PBEsol gives TiO<sub>2</sub> with a rutile-type crystal structure ((110) film at +3% biaxial strain, space group Ima2) (remark: not checked against measurements) an energy cost of straining the stress-free cell of 66.0 meV per formula unit and an average in-plane stress (tensile positive) of 10.1 GPa.